{"formula": "VSc3O6", "sg": "R-3", "xc": "r2SCAN+U", "enthalpy of formation [eV/atom]": -3.59}
{"formula": "HgCu2GeTe2Se2", "sg": "C2", "xc": "r²SCAN", "enthalpy of formation [eV/atom]": -0.21}
{"formula": "BeZn3Te4", "sg": "I-42m", "xc": "r²SCAN", "enthalpy of formation [eV/atom]": -0.54}
{"formula": "GaMgAgSe3", "sg": "Cm", "xc": "r2SCAN+rVV10", "enthalpy of formation [eV/atom]": -0.80}
{"formula": "ZrCo2Si2", "sg": "I4/mmm", "xc": "GGA-PBEsol", "enthalpy of formation [eV/atom]": -0.89}
{"formula": "GaZn2Ti3", "sg": "Cmmm", "xc": "GGA-PBEsol", "enthalpy of formation [eV/atom]": -0.33}
{"formula": "5H-AlCaSi", "xc": "r²SCAN", "enthalpy of formation [eV/atom]": -0.45}
{"formula": "MgBi4S7", "sg": "Cm", "xc": "r2SCAN+rVV10", "enthalpy of formation [eV/atom]": -0.64}